nickel(II) niobate (space group P321) was studied in r2SCAN+U, where its DOS effective mass m_d* of the conduction band equals 5.1 m_0, its N_c at room temperature equals 2.8e+20 cm^-3, its separation between the lowest conduction band and the next one of the same spin equals 0.07 eV, its hole effective mass m_p* equals 4.9 m_0, its hole DOS mass m_dh equals 6.0 m_0 and its hole effective density of states (Nv) at room temperature equals 3.7e+20 cm^-3. EuUO₃ (space group Pnma) was studied in r2SCAN+U, where its DOS effective mass m_d* of the conduction band equals 1.2 m_0, its N_c at room temperature equals 3.4e+19 cm^-3, its separation between the lowest conduction band and the next one of the same spin equals 0.04 eV, its separation between the spin-up and spin-down conduction band minima equals 1.06 eV, its hole DOS mass m_dh equals 49 m_0 and its hole effective density of states (Nv) at room temperature equals 8.5e+21 cm^-3.